Simulation summary

| formula | symmetry | case | theory | remark | result |
|---|---|---|---|---|---|
| gas-phase reaction SeF → Se + F | - | - | a collision-limit estimate on ωB97M-V//PBE0-D3(BJ) | not checked against measurements | upper limit of log10 k∞ (k∞ in s⁻¹) at 200 °C -21.5; upper limit of log10 k∞ (k∞ in s⁻¹) at 300 °C -15.1; upper limit of log10 k∞ (k∞ in s⁻¹) at 400 °C -10.6 |
| single Pt atom on freestanding pristine monolayer 1H-NbS$_2$ | - | - | RPBE on rev-vdW-DF2 geometries | the same calculation in r2SCAN+rVV10 missed its lab check | adsorption energy at the most stable site, relative to the isolated atom (positive = bound) 3.23 eV; energy at the top of the pass-through barrier, relative to the atom far from the sheet -1.06 eV |
| Cu | Fm$\bar{3}$m | niobium on the copper sublattice at the γ$_{us}$ configuration for (111) slip by 1/6[11$\bar{2}$] | DFT (r2SCAN) | - | net atomic charge of Nb from Bader analysis, site nearest the fault plane 1.11 e; shortest interatomic distance from Nb at the site adjacent to the fault plane (closest site) 2.552 Å; Bader charge of Nb far from the fault 1.10 e; nearest-neighbor distance of Nb far from the fault 2.587 Å; V$_{rel}$ (far from the fault) 8.2 Å3 |
| polar orthorhombic (Pca21) HfO2 with Zr on 50% of the cation sites | - | stress-free, one quasi-random Hf16Zr16O64 cell, uniform polarization reversal with oxygen crossing the cation planes, through Pbcm | HSE06 on r2SCAN+rVV10 geometries | not checked against measurements | ΔE$_{sw}$ (switching barrier) 181.5 meV per formula unit |
| Ge(100)-(2×1) with H-Ge-Ge-H surface dimers | - | reaction Ge-H* + BCl3 → Ge-BCl2* + HCl (ligand exchange on a hydrogen-ended surface), surface supercell of 1.28 nm² | ωB97M-V//r2SCAN+rVV10 | not checked against measurements | barrier height referenced to the adsorbed state 1.54 eV; ΔE‡ measured from the infinitely separated reactants 1.30 eV; barrier for the back reaction of the adsorbed products 1.04 eV; max(E$_j$ − E$_i$) over all states i and later states j of the reaction path, including the desorbed state 1.54 eV |
| Σ19 (331)[1-10] symmetric tilt grain boundary in fluorite NiSi2 | - | - | DFT (r2SCAN) | - | r$_{void}$,max (void center to nearest nucleus) 2.45 Å |
| densified glassy SiO$_2$ | - | one H2O molecule | r2SCAN on r2SCAN+rVV10 geometries | not checked against measurements; the glass is a bond-switching model | incorporation energy at the lowest-energy site (relative to the isolated gas species, negative if bound, median of 5 supercells) -0.37 eV |
| amorphous ternary oxide containing gallium and zinc in a mole ratio of 2 to 1 | - | Ga atom (neighbours O at 1.86, 1.89 and 1.91 Å; nearest metal Zn at 2.80 Å; 2.72 Å from the defect) with the most spin in its sphere at an O vacancy holding one H (charge 0; as H on metal; the missing O was bonded to 2 Ga and 1 Zn; nearest metals Zn at 1.9 Å, Ga at 2.0 Å, Ga at 2.5 Å, Ga at 2.7 Å and Ga at 3.2 Å) | LAK on r2SCAN geometries | a learned potential made the glass; this form is never the stable one in HSE06 | s-like net spin within the atom's PAW radius 0.170 electrons; on-site p spin magnetisation within the PAW radius 0.111 electrons; d-projected spin population within the atomic PAW sphere 0.006 electrons |